Calculated properties

Zn₄Se₃O [P-43m, #215] by HSE06@PBE -> theoretical band gap 1.19 eV
Li4SrN2 [I41/amd], -1.5% biaxial strain in the (001) plane by PET-MAD-S 1.6+D3(BJ) (machine-learned potential) -> average volume per atom 13.2 A^3/atom